Relaxed structures from a DFT study of these cases:
- MoCl5 adsorbed on a full inhibitor layer of pinacolborane (bound by HBpin + H* → BC6H12O2* + H2; 2.7 per nm²) on amorphous Al2O3 with 7.2 OH per nm²
- the reaction MoCl5 → MoCl4* + Cl* at a full inhibitor layer of pinacolborane (bound by HBpin + H* → BC6H12O2* + H2; 2.7 per nm²) on amorphous Al2O3 with 7.2 OH per nm²
- the reaction O-H* + MoCl5 → O-MoCl4* + HCl at a full inhibitor layer of pinacolborane (bound by HBpin + H* → BC6H12O2* + H2; 2.7 per nm²) on amorphous Al2O3 with 7.2 OH per nm²
- the reaction O-[C6H12BO2]* + MoCl5 → O-MoCl4* + [C6H12BO2]Cl at a full inhibitor layer of pinacolborane (bound by HBpin + H* → BC6H12O2* + H2; 2.7 per nm²) on amorphous Al2O3 with 7.2 OH per nm²
- MoCl5 adsorbed on a full inhibitor layer of pinacolborane (bound by HBpin + H* → BC6H12O2* + H2; 2.7 per nm²), less one molecule per cell, on amorphous Al2O3 with 7.2 OH per nm²
- the reaction MoCl5 → MoCl4* + Cl* at a full inhibitor layer of pinacolborane (bound by HBpin + H* → BC6H12O2* + H2; 2.7 per nm²), less one molecule per cell, on amorphous Al2O3 with 7.2 OH per nm²
- the reaction O-[C6H12BO2]* + MoCl5 → O-MoCl4* + [C6H12BO2]Cl at a full inhibitor layer of pinacolborane (bound by HBpin + H* → BC6H12O2* + H2; 2.7 per nm²), less one molecule per cell, on amorphous Al2O3 with 7.2 OH per nm²
- the reaction O-H* + MoCl5 → O-MoCl4* + HCl at a full inhibitor layer of pinacolborane (bound by HBpin + H* → BC6H12O2* + H2; 2.7 per nm²), less one molecule per cell, on amorphous Al2O3 with 7.2 OH per nm²

They can include metastable forms and reference structures, such as a clean host or a free molecule. Learned potentials proposed many of the starting structures, and made any amorphous part.

A slab (Al36B2C12Cl5H36MoO65, net moment 1 μB), relaxed in r2SCAN+rVV10 with the first 52 atoms held:
157
Lattice="10.3634 0 0 -0.0736 10.699 0 0 0 30" pbc="T T F"
H 0.559 4.656 6
H 9.607 0.713 6.199
H 5.632 10.403 6.731
O 0.467 5.129 6.829
O 9.748 10.666 6.761
H 9.216 6.821 7.071
O 5.081 10.394 7.52
H 5.85 3.325 7.611
H 1.074 0.032 7.696
O 8.667 6.339 7.703
O 9.895 2.857 7.856
O 7.309 9.059 7.923
O 7.394 1.112 8.008
O 5.21 2.731 8.013
O 2.407 3.369 8.13
Al 9.449 4.684 8.081
Al 1.776 5.05 8.104
O 2.843 6.349 8.106
Al 8.641 10.293 8.097
O 1.708 0.529 8.281
Al 1.059 2.227 8.485
Al 5.694 1.061 8.626
O 7.882 4.029 8.639
O 9.609 8.793 8.656
Al 8.473 2.212 8.85
Al 5.698 9.097 8.78
Al 8.071 7.672 8.858
O 3.776 9.044 9.201
Al 3.864 3.176 9.336
O 0.419 4.942 9.326
O 9.387 0.712 9.424
Al 3.141 7.388 9.432
O 4.031 1.361 9.509
O 6.329 7.542 9.528
Al 2.936 10.63 9.5
O 5.972 10.427 9.972
Al 6.879 4.149 10.114
O 0.801 2.328 10.245
O 5.134 4.168 10.174
Al 10.305 8.272 10.16
O 1.593 7.613 10.329
O 9.011 7.104 10.36
O 7.605 2.534 10.503
O 2.728 4.054 10.619
Al 0.226 0.58 10.739
O 4.096 6.629 10.674
Al 0.954 4.024 10.781
O 1.936 10.629 10.955
O 7.274 5.504 11.122
Al 5.875 6.843 11.183
O 9.971 9.604 11.252
Al 4.009 4.947 11.604
Al 8.892 5.928 11.702
Al 5.887 10.125 11.653
O 10.05 4.535 11.944
Al 8.033 1.795 12.074
Al 1.999 7.28 12.092
O 9.756 1.312 12.212
O 6.364 8.435 12.182
O 6.932 0.528 12.549
O 2.482 5.652 12.57
O 5.232 5.969 12.617
O 4.388 10.517 12.555
O 0.276 7.433 12.663
Al 2.539 10.358 12.69
O 4.517 3.575 12.758
Al 10.086 9.131 12.897
O 2.741 8.518 13.115
O 7.66 3.077 13.209
O 2.301 1.406 13.317
O 8.603 5.92 13.506
O 0.885 10.212 13.531
Al 0.394 1.198 13.73
Al 3.523 2.527 13.736
Al 6.028 3.322 13.764
Al 9.672 4.326 13.806
Al 7.065 8.473 13.853
O 8.816 8.597 13.959
Al 5.313 0.17 14.127
Al 2.242 5.405 14.31
Al 5.137 6.136 14.323
O 5.073 1.892 14.445
O 0.166 2.855 14.403
Al 9.951 7.036 14.435
O 0.53 5.501 14.473
O 2.586 3.706 14.716
H 1.652 3.33 14.835
O 6.5 7.126 14.81
O 6.628 9.946 14.76
O 6.038 4.698 14.886
O 3.501 6.536 14.886
O 9.451 0.783 14.971
Al 2.848 8.298 15.044
O 3.922 9.886 15.019
Al 7.633 5.621 15.112
O 0.987 8.01 15.218
O 8.627 4.148 15.359
Al 9.107 2.466 15.647
Al 8.061 10.54 15.663
O 8.887 6.718 15.95
H 4.04 10.003 15.979
H 0.836 8.181 16.161
O 7.571 1.499 16.256
H 3.309 2.071 16.282
H 8.613 7.574 16.371
H 4.103 4.026 16.739
O 3 8.406 16.81
O 8.443 9.292 16.793
B 6.471 1.79 17.023
H -0.011 5.67 16.996
H 2.775 0.555 17.051
O 5.454 0.889 17.165
C 3.15 1.564 17.228
O 9.851 2.596 17.316
Cl 1.178 5.306 17.379
H 8.98 9.517 17.564
O 6.326 2.967 17.665
H 2.382 2.102 17.778
C 4.24 4.107 17.816
C 4.439 1.512 18.023
H 4.748 5.047 18.035
B 2.883 8.058 18.103
H 3.262 4.138 18.293
C 5.045 2.948 18.365
Cl 0.425 0.084 18.63
O 1.736 8.274 18.841
O 3.895 7.511 18.867
H 3.864 10.322 18.856
Mo 9.822 2.177 18.999
C 4.272 0.597 19.214
H 5.212 0.46 19.745
Cl 8.057 0.958 19.797
C 5.317 3.161 19.84
H 3.519 0.987 19.9
Cl 8.821 4.086 19.856
H 5.839 4.108 19.962
H 1.09 5.886 19.973
H 3.123 5.29 20.119
Cl 1.31 2.724 20.228
C 1.943 7.887 20.222
H 5.947 2.383 20.259
H 10.301 7.164 20.333
C 3.468 7.429 20.254
H 4.381 3.203 20.398
C 0.939 6.79 20.553
H 4.721 5.764 20.709
C 3.66 6.006 20.737
H 4.277 9.379 20.821
H 2.206 9.965 20.834
H 5.423 8.042 20.861
C 4.39 8.329 21.068
C 1.647 9.078 21.124
H 0.586 9.319 21.071
H 0.976 6.533 21.613
H 3.315 5.898 21.767
H 4.209 8.206 22.137
H 1.888 8.833 22.159

A slab (Al36B2C12Cl4H35MoO65, net moment 1 μB), relaxed in r2SCAN+rVV10 with the first 52 atoms held:
155
Lattice="10.3634 0 0 -0.0736 10.699 0 0 0 30" pbc="T T F"
H 0.559 4.656 6
H 9.607 0.713 6.199
H 5.632 10.403 6.731
O 0.467 5.129 6.829
O 9.748 10.666 6.761
H 9.216 6.821 7.071
O 5.081 10.394 7.52
H 5.85 3.325 7.611
H 1.074 0.032 7.696
O 8.667 6.339 7.703
O 9.895 2.857 7.856
O 7.309 9.059 7.923
O 7.394 1.112 8.008
O 5.21 2.731 8.013
O 2.407 3.369 8.13
Al 9.449 4.684 8.081
Al 1.776 5.05 8.104
O 2.843 6.349 8.106
Al 8.641 10.293 8.097
O 1.708 0.529 8.281
Al 1.059 2.227 8.485
Al 5.694 1.061 8.626
O 7.882 4.029 8.639
O 9.609 8.793 8.656
Al 8.473 2.212 8.85
Al 5.698 9.097 8.78
Al 8.071 7.672 8.858
O 3.776 9.044 9.201
Al 3.864 3.176 9.336
O 0.419 4.942 9.326
O 9.387 0.712 9.424
Al 3.141 7.388 9.432
O 4.031 1.361 9.509
O 6.329 7.542 9.528
Al 2.936 10.63 9.5
O 5.972 10.427 9.972
Al 6.879 4.149 10.114
O 0.801 2.328 10.245
O 5.134 4.168 10.174
Al 10.305 8.272 10.16
O 1.593 7.613 10.329
O 9.011 7.104 10.36
O 7.605 2.534 10.503
O 2.728 4.054 10.619
Al 0.226 0.58 10.739
O 4.096 6.629 10.674
Al 0.954 4.024 10.781
O 1.936 10.629 10.955
O 7.274 5.504 11.122
Al 5.875 6.843 11.183
O 9.971 9.604 11.252
Al 4.009 4.947 11.604
Al 5.876 10.121 11.643
Al 8.897 5.926 11.712
O 10.065 4.535 11.963
Al 8.018 1.803 12.083
Al 1.993 7.278 12.081
O 9.741 1.31 12.222
O 6.362 8.444 12.182
O 4.378 10.548 12.507
O 6.887 0.549 12.563
O 2.47 5.65 12.558
O 5.232 5.969 12.616
O 0.278 7.419 12.667
Al 2.543 10.384 12.685
O 4.5 3.589 12.773
Al 10.098 9.123 12.898
O 2.742 8.531 13.073
O 7.641 3.089 13.206
O 2.286 1.429 13.313
O 8.618 5.907 13.519
O 0.887 10.218 13.535
Al 0.38 1.2 13.745
Al 3.514 2.537 13.756
Al 6.018 3.344 13.774
Al 9.681 4.332 13.841
Al 7.07 8.487 13.857
O 8.819 8.6 13.946
Al 5.352 0.211 14.06
Al 2.245 5.41 14.29
Al 5.136 6.147 14.322
O 0.169 2.854 14.439
O 5.071 1.913 14.453
Al 9.963 7.038 14.468
O 0.544 5.49 14.551
O 2.578 3.715 14.747
H 1.638 3.338 14.841
O 6.493 7.139 14.799
O 6.63 9.965 14.754
O 6.034 4.714 14.901
O 3.494 6.545 14.868
O 3.923 9.946 14.924
O 9.44 0.794 15.003
Al 2.848 8.341 14.961
Al 7.637 5.635 15.123
O 1.015 8.002 15.209
O 8.616 4.141 15.38
Al 9.111 2.472 15.701
Al 8.039 10.554 15.685
O 8.855 6.751 15.935
H 4.04 10.045 15.886
H 0.876 7.99 16.192
O 7.565 1.513 16.302
H 8.576 7.61 16.344
H 3.256 1.936 16.36
H 4.15 3.891 16.713
O 3.161 8.479 16.718
O 8.386 9.285 16.798
H 2.809 0.387 17.116
B 6.463 1.764 17.084
O 5.462 0.843 17.19
C 3.138 1.409 17.304
O 9.848 2.561 17.404
H 9.016 9.453 17.511
H -0.01 5.519 17.554
H 1.746 5.348 17.73
O 6.297 2.912 17.777
C 4.173 3.978 17.798
B 2.557 7.962 17.785
H 2.355 1.898 17.877
O 1.161 7.857 17.851
C 4.441 1.399 18.081
H 4.608 4.943 18.06
H 3.15 3.954 18.17
C 0.815 5.545 18.267
C 4.988 2.862 18.422
Cl 0.354 10.626 18.597
H 9.097 7.106 18.848
C 0.868 6.913 18.926
O 3.165 7.443 18.902
H 4.02 10.156 18.894
Mo 9.765 1.98 19.042
H 0.665 4.764 19.008
C 4.324 0.457 19.265
Cl 7.975 0.688 19.644
C 9.905 7.254 19.567
H 5.251 0.402 19.832
H 3.518 0.771 19.929
C 5.174 3.123 19.904
H 2.777 5.044 19.937
C 2.116 7.103 19.853
H 9.877 8.284 19.918
H 5.573 4.128 20.042
Cl 8.71 3.731 20.125
H 1.674 9.183 20.303
Cl 1.227 2.425 20.356
H 5.868 2.418 20.356
H 4.215 3.06 20.42
H 9.72 6.586 20.41
C 2.522 5.857 20.611
C 1.984 8.274 20.817
H 3.391 6.073 21.233
H 1.708 5.524 21.259
H 2.956 8.453 21.277
H 1.264 8.055 21.606

A slab (Al36B2C12H36O65), relaxed in r2SCAN+rVV10 with the first 52 atoms held:
151
Lattice="10.3634 0 0 -0.0736 10.699 0 0 0 30" pbc="T T F"
H 0.559 4.656 6
H 9.607 0.713 6.199
H 5.632 10.403 6.731
O 0.467 5.129 6.829
O 9.748 10.666 6.761
H 9.216 6.821 7.071
O 5.081 10.394 7.52
H 5.85 3.325 7.611
H 1.074 0.032 7.696
O 8.667 6.339 7.703
O 9.895 2.857 7.856
O 7.309 9.059 7.923
O 7.394 1.112 8.008
O 5.21 2.731 8.013
O 2.407 3.369 8.13
Al 9.449 4.684 8.081
Al 1.776 5.05 8.104
O 2.843 6.349 8.106
Al 8.641 10.293 8.097
O 1.708 0.529 8.281
Al 1.059 2.227 8.485
Al 5.694 1.061 8.626
O 7.882 4.029 8.639
O 9.609 8.793 8.656
Al 8.473 2.212 8.85
Al 5.698 9.097 8.78
Al 8.071 7.672 8.858
O 3.776 9.044 9.201
Al 3.864 3.176 9.336
O 0.419 4.942 9.326
O 9.387 0.712 9.424
Al 3.141 7.388 9.432
O 4.031 1.361 9.509
O 6.329 7.542 9.528
Al 2.936 10.63 9.5
O 5.972 10.427 9.972
Al 6.879 4.149 10.114
O 0.801 2.328 10.245
O 5.134 4.168 10.174
Al 10.305 8.272 10.16
O 1.593 7.613 10.329
O 9.011 7.104 10.36
O 7.605 2.534 10.503
O 2.728 4.054 10.619
Al 0.226 0.58 10.739
O 4.096 6.629 10.674
Al 0.954 4.024 10.781
O 1.936 10.629 10.955
O 7.274 5.504 11.122
Al 5.875 6.843 11.183
O 9.971 9.604 11.252
Al 4.009 4.947 11.604
Al 5.891 10.126 11.647
Al 8.893 5.929 11.7
O 10.048 4.537 11.946
Al 8.026 1.813 12.082
Al 1.993 7.265 12.086
O 9.751 1.32 12.22
O 6.37 8.447 12.19
O 4.392 10.527 12.521
O 6.908 0.551 12.567
O 2.476 5.647 12.569
O 5.233 5.969 12.621
O 4.523 3.558 12.741
O 0.268 7.413 12.656
Al 2.55 10.387 12.686
Al 10.092 9.115 12.892
O 2.727 8.536 13.076
O 7.662 3.125 13.181
O 2.317 1.407 13.339
O 8.605 5.906 13.511
O 0.873 10.213 13.542
Al 0.401 1.195 13.723
Al 3.503 2.584 13.808
Al 6.022 3.335 13.75
Al 9.648 4.331 13.805
Al 7.065 8.493 13.869
O 8.815 8.597 13.946
Al 5.337 0.216 14.074
O 0.304 2.904 14.325
Al 2.258 5.35 14.314
Al 5.124 6.137 14.327
Al 9.964 7.019 14.44
O 5.087 1.913 14.466
O 0.533 5.483 14.524
H 1.229 3.244 14.653
O 2.646 3.735 14.783
O 6.488 7.136 14.808
O 6.637 9.985 14.779
O 6.046 4.703 14.899
O 3.487 6.566 14.873
O 9.42 0.917 14.975
Al 2.835 8.326 14.954
O 3.917 9.933 14.95
Al 7.637 5.615 15.1
O 0.993 8.002 15.193
O 8.645 4.115 15.365
Al 8.053 10.628 15.661
Al 9.15 2.505 15.909
O 8.851 6.737 15.929
H 4.02 10.054 15.909
H 0.832 8.009 16.164
H 8.553 7.592 16.308
O 7.569 1.524 16.416
O 3.078 8.487 16.74
H 4.265 3.578 16.76
O 8.486 9.392 16.794
H 2.893 1.774 17.022
O 5.401 0.893 17.213
B 6.485 1.737 17.223
O 10.171 2.603 17.287
H 9.308 9.436 17.288
H 0.268 1.829 17.606
H 10.26 5.656 17.553
H 2.85 0.135 17.715
C 4.259 3.803 17.826
B 2.435 8.039 17.806
C 3.1 1.18 17.914
H 1.603 5.391 17.922
O 1.026 7.999 17.874
H 4.718 4.783 17.975
O 6.396 2.766 18.11
H 3.219 3.858 18.152
C 4.553 1.289 18.336
C 0.639 5.676 18.351
C 5.03 2.763 18.621
H 2.453 1.542 18.718
H 8.934 7.29 18.822
C 0.699 7.069 18.958
O 3.004 7.552 18.963
H 0.356 4.922 19.086
H 4.58 9.995 19.113
C 4.857 0.311 19.461
C 9.727 7.459 19.552
H 5.906 0.369 19.756
H 9.706 8.509 19.846
C 1.932 7.276 19.899
C 5.068 3.133 20.09
H 2.556 5.217 20.062
H 5.411 4.164 20.193
H 1.51 9.38 20.218
H 4.235 0.508 20.335
H 9.511 6.846 20.43
H 4.067 3.065 20.524
H 5.739 2.486 20.652
C 2.306 6.054 20.712
C 1.797 8.499 20.797
H 3.175 6.278 21.333
H 2.763 8.698 21.263
H 1.482 5.758 21.366
H 1.057 8.341 21.583

A slab (Al36B2C12Cl5H36MoO65, net moment 1 μB), relaxed in r2SCAN+rVV10 with the first 52 atoms held:
157
Lattice="10.3634 0 0 -0.0736 10.699 0 0 0 30" pbc="T T F"
H 0.559 4.656 6
H 9.607 0.713 6.199
H 5.632 10.403 6.731
O 0.467 5.129 6.829
O 9.748 10.666 6.761
H 9.216 6.821 7.071
O 5.081 10.394 7.52
H 5.85 3.325 7.611
H 1.074 0.032 7.696
O 8.667 6.339 7.703
O 9.895 2.857 7.856
O 7.309 9.059 7.923
O 7.394 1.112 8.008
O 5.21 2.731 8.013
O 2.407 3.369 8.13
Al 9.449 4.684 8.081
Al 1.776 5.05 8.104
O 2.843 6.349 8.106
Al 8.641 10.293 8.097
O 1.708 0.529 8.281
Al 1.059 2.227 8.485
Al 5.694 1.061 8.626
O 7.882 4.029 8.639
O 9.609 8.793 8.656
Al 8.473 2.212 8.85
Al 5.698 9.097 8.78
Al 8.071 7.672 8.858
O 3.776 9.044 9.201
Al 3.864 3.176 9.336
O 0.419 4.942 9.326
O 9.387 0.712 9.424
Al 3.141 7.388 9.432
O 4.031 1.361 9.509
O 6.329 7.542 9.528
Al 2.936 10.63 9.5
O 5.972 10.427 9.972
Al 6.879 4.149 10.114
O 0.801 2.328 10.245
O 5.134 4.168 10.174
Al 10.305 8.272 10.16
O 1.593 7.613 10.329
O 9.011 7.104 10.36
O 7.605 2.534 10.503
O 2.728 4.054 10.619
Al 0.226 0.58 10.739
O 4.096 6.629 10.674
Al 0.954 4.024 10.781
O 1.936 10.629 10.955
O 7.274 5.504 11.122
Al 5.875 6.843 11.183
O 9.971 9.604 11.252
Al 4.009 4.947 11.604
Al 5.883 10.125 11.649
Al 8.889 5.93 11.704
O 10.07 4.555 11.959
Al 8.012 1.812 12.09
Al 1.996 7.261 12.081
O 9.75 1.331 12.209
O 6.377 8.456 12.188
O 6.912 0.529 12.566
O 2.483 5.646 12.575
O 5.229 5.965 12.609
O 4.388 10.517 12.559
O 0.289 7.435 12.671
Al 2.542 10.405 12.676
O 4.511 3.559 12.775
Al 10.105 9.128 12.891
O 2.736 8.545 13.059
O 7.606 3.101 13.179
O 2.317 1.417 13.334
O 8.642 5.937 13.512
O 0.876 10.233 13.547
Al 0.392 1.223 13.711
Al 3.5 2.58 13.84
Al 6.006 3.324 13.798
Al 9.72 4.399 13.825
Al 7.093 8.538 13.864
O 8.844 8.628 13.969
Al 5.338 0.205 14.099
O 0.327 2.933 14.339
Al 2.292 5.345 14.325
Al 5.155 6.145 14.312
O 5.061 1.887 14.51
Al 9.971 7.062 14.478
O 0.584 5.557 14.552
H 1.28 3.258 14.675
O 6.519 7.153 14.737
O 2.63 3.729 14.802
O 3.506 6.587 14.846
O 6.65 10.016 14.807
O 9.397 0.956 14.93
O 6.055 4.722 14.901
Al 2.853 8.306 14.895
O 3.924 9.844 15.045
Al 7.647 5.631 15.104
O 1.014 8.104 15.233
O 8.668 4.144 15.314
Al 8.062 10.681 15.712
H 0.663 8.779 15.832
Al 9.197 2.547 15.859
O 8.862 6.749 15.936
H 4.104 9.995 16.001
H 8.587 7.599 16.344
O 7.663 1.548 16.53
O 8.642 9.397 16.716
O 3.115 8.174 16.821
O 10.124 2.744 17.287
Cl 1.607 0.004 17.376
H 8.834 9.595 17.641
H 0.157 2.001 17.739
Cl 5.929 6.957 17.656
B 7.326 1.895 17.821
O 6.789 3.111 18.123
Cl 4.896 10.072 18.053
Mo 3.948 7.852 18.31
Cl 3.055 5.714 18.525
H 10.303 6.953 18.479
B 1.052 9.582 18.635
H 8.628 7.471 18.755
O 7.561 1.083 18.896
H 4.409 3.443 19.01
O 10.144 9.586 19.087
H 4.759 1.719 19.22
C 9.579 7.248 19.241
O 1.894 8.692 19.271
C 6.436 3.061 19.539
C 4.956 2.718 19.61
H 9.193 3.015 19.694
H 5.962 5.137 19.792
H 7.691 4.78 19.909
H 9.419 6.399 19.906
C 10.031 8.462 20.032
C 7.363 1.916 20.077
C 6.694 4.418 20.159
H 1.307 6.202 20.361
C 8.746 2.409 20.483
H 9.386 1.538 20.645
H 4.588 2.774 20.636
Cl 4.622 8.033 20.569
C 1.122 8.351 20.557
H 8.034 8.946 20.605
H 5.864 0.539 20.81
C 1.444 6.985 21.098
C 9.011 8.841 21.08
C 6.731 1.086 21.176
H 6.598 4.362 21.246
H 1.189 10.433 21.184
H 8.706 2.987 21.408
H 2.461 6.939 21.479
C 1.501 9.447 21.535
H 7.452 0.367 21.562
H 9.264 9.783 21.564
H 2.581 9.446 21.669
H 8.938 8.059 21.838
H 0.757 6.808 21.93
H 6.423 1.731 22.003
H 1.03 9.261 22.501

A slab (Al36BC6Cl4H24MoO63, net moment 1 μB), relaxed in r2SCAN+rVV10 with the first 52 atoms held:
135
Lattice="10.3634 0 0 -0.0736 10.699 0 0 0 30" pbc="T T F"
H 0.559 4.656 6
H 9.607 0.713 6.199
H 5.632 10.403 6.731
O 0.467 5.129 6.829
O 9.748 10.666 6.761
H 9.216 6.821 7.071
O 5.081 10.394 7.52
H 5.85 3.325 7.611
H 1.074 0.032 7.696
O 8.667 6.339 7.703
O 9.895 2.857 7.856
O 7.309 9.059 7.923
O 7.394 1.112 8.008
O 5.21 2.731 8.013
O 2.407 3.369 8.13
Al 9.449 4.684 8.081
Al 1.776 5.05 8.104
O 2.843 6.349 8.106
Al 8.641 10.293 8.097
O 1.708 0.529 8.281
Al 1.059 2.227 8.485
Al 5.694 1.061 8.626
O 7.882 4.029 8.639
O 9.609 8.793 8.656
Al 8.473 2.212 8.85
Al 5.698 9.097 8.78
Al 8.071 7.672 8.858
O 3.776 9.044 9.201
Al 3.864 3.176 9.336
O 0.419 4.942 9.326
O 9.387 0.712 9.424
Al 3.141 7.388 9.432
O 4.031 1.361 9.509
O 6.329 7.542 9.528
Al 2.936 10.63 9.5
O 5.972 10.427 9.972
Al 6.879 4.149 10.114
O 0.801 2.328 10.245
O 5.134 4.168 10.174
Al 10.305 8.272 10.16
O 1.593 7.613 10.329
O 9.011 7.104 10.36
O 7.605 2.534 10.503
O 2.728 4.054 10.619
Al 0.226 0.58 10.739
O 4.096 6.629 10.674
Al 0.954 4.024 10.781
O 1.936 10.629 10.955
O 7.274 5.504 11.122
Al 5.875 6.843 11.183
O 9.971 9.604 11.252
Al 4.009 4.947 11.604
Al 5.896 10.109 11.642
Al 8.884 5.936 11.71
O 10.068 4.561 11.957
Al 8.009 1.815 12.091
Al 1.987 7.254 12.071
O 9.743 1.324 12.215
O 6.386 8.449 12.211
O 4.396 10.519 12.512
O 6.89 0.541 12.58
O 2.486 5.648 12.576
O 5.231 5.979 12.615
O 0.286 7.44 12.678
Al 2.556 10.409 12.685
O 4.51 3.566 12.766
Al 10.097 9.135 12.896
O 2.741 8.532 13.029
O 7.604 3.111 13.168
O 2.316 1.43 13.324
O 8.629 5.942 13.519
O 0.887 10.229 13.537
Al 0.395 1.209 13.718
Al 3.493 2.594 13.836
Al 6.005 3.339 13.783
Al 9.723 4.397 13.817
Al 7.084 8.529 13.905
Al 5.359 0.241 14.037
O 8.834 8.623 13.97
O 0.334 2.926 14.332
Al 2.292 5.361 14.326
Al 5.159 6.161 14.316
O 5.06 1.904 14.503
O 0.581 5.556 14.542
Al 9.961 7.061 14.472
H 1.273 3.254 14.673
O 2.644 3.749 14.807
O 6.501 7.164 14.826
Al 2.844 8.33 14.846
O 6.616 10.024 14.815
O 9.402 0.936 14.943
O 6.056 4.732 14.884
O 3.51 6.61 14.86
O 3.795 9.957 14.928
Al 7.658 5.607 15.137
O 1.024 8.094 15.223
O 8.697 4.138 15.305
Al 8.089 0.031 15.729
H 3.621 10.388 15.791
Al 9.235 2.543 15.862
O 8.87 6.75 15.948
H 0.741 8.494 16.057
O 7.616 1.65 16.432
H 8.573 7.583 16.371
O 3.089 8.327 16.791
O 8.475 9.437 16.78
H 4.514 4.826 17.212
O 10.18 2.62 17.279
H 0.469 1.971 17.542
B 6.941 2.277 17.457
H 4.23 3.107 17.503
O 6.837 3.643 17.48
Cl 2.771 0.525 17.582
H 8.919 9.615 17.612
C 4.524 4.046 17.975
Mo 2.877 8.95 18.371
O 6.383 1.643 18.522
H 6.163 6.082 18.478
C 5.918 3.954 18.577
H 3.782 4.305 18.73
Cl 0.645 9.163 18.923
C 6.336 5.272 19.191
Cl 4.837 9.547 19.342
C 6.098 2.704 19.499
H 7.391 5.269 19.463
Cl 2.893 7.033 19.645
H 4.035 2.074 19.65
H 8.212 3.083 19.813
H 5.737 5.49 20.077
C 4.87 2.332 20.298
C 7.328 2.802 20.389
H 7.509 1.828 20.844
H 5.09 1.475 20.936
H 4.577 3.167 20.938
H 7.178 3.533 21.185
